{"compound": "TiGe₃O₈", "space_group": "No. 21", "method": "PBEsol", "K_0 [GPa]": 184}